Q: What does RPBE//rev-vdW-DF2 give for WCp adsorbed on W(110) (remark: the same calculation in rev-vdW-DF2 missed its lab check)?
A: The E_f [reference phases: W(s), CH4(g), H2(g)] is 5.95 eV.

Q: What does HSE06-D3(BJ)//r2SCAN+rVV10 give for the reaction Sr* + 2 F* + Hacnac(g) → Sr vacancy + SrF(acnac)(g) + HF(g) (acnac = 4-iminopent-2-en-2-olate) at a top Sr atom (originally bonded to 7 F) on SrF2 surface with (111) orientation (1.29 nm² cell) (remark: r2SCAN+rVV10 missed its lab check on which materials etch)?
A: The net reaction energy per atom removed is 6.55 eV.